| Compound | Case | Functional | Remark | net Ir gain per ALD cycle at a substrate temperature of 100 °C [atoms/nm²] |
|---|---|---|---|---|
| thermal ALD of iridium films on Ir(111) from IrCl3, with N2H4 as the second reactant | doses: 10 Pa for 2 s then 100 Pa for 10 s, with 5 s purges | a mean-field microkinetic model on r2SCAN+rVV10//rev-vdW-DF2 (worse than guessing on published processes) | this model missed its lab check; no growth of Ir; that may be false, as this functional puts deposition too far uphill | 0.13 |